First-principles data

a Pt3Ge(112) (I4/mcm)/PtGe(001) (Pnma) stack was studied in r²SCAN+rVV10, where its ideal work of separation (W_sep) equals 2.67 J/m², its minimum interfacial distance equals 2.38 angstrom and its Φ(Pt3Ge) − Φ(PtGe) equals 0.359 eV.